BaCaMgSbAs [Cmc21]
functional: r2SCAN+rVV10
theoretical min. direct gap (incl. SOC): 1.09 eV

NaSr2IO6 [P21/c]
functional: r²SCAN
theoretical min. direct gap (incl. SOC): 3.69 eV